Calculated properties

formula & system & method & remark & electron affinity χ [eV] \\
\hline
ordered Mo$_{0.25}$W$_{0.75}$Se$_{1.5}$Te$_{0.5}$ & 2D slab, +1% uniaxial strain in its plane, at right angles to a shortest lattice vector & HSE06@PBE & doubtful & 3.08 \\
HfSe$_{2}$ & 2D slab & DFT (PBEsol) & - & 5.02 \\
PbSnCl$_{4}$ & 2D slab, +2% uniaxial strain along a shortest lattice vector & HSE06@PBE & - & 4.13 \\
BiAsSTe$_{2}$ & 2D slab, on the lattice of BiSbSTe2 & DFT (LDA) & doubtful & 4.80 \\